DFT results

crystal & system & method & remark & slab HOMO energy vs. vacuum before the reaction step [eV] & lowest unoccupied level of the slab relative to the vacuum level before reaction [eV] \\
\hline
Ge(110), with one H on each top Ge atom & etch step (*Ge)(*GeH)GeF2 + H2O(g) → (*Ge)GeF2(OH) + *GeH2 (H2O breaking the Ge-Ge chain bond; once the site has reacted with 1 HF), 1.36 nm² cell & r2SCAN+rVV10 & its k-points omit Γ, so the gap may be too wide & -5.24 & -3.19 \\